Computed values

## monoclinic YGaI<sub>4</sub> [C2/m, #12]
r²SCAN+rVV10 results
computed energy band gap: 1.4 eV

## Sr6Au2N [P21/c]
r2SCAN meta-GGA results
formation energy: -0.6 eV per atom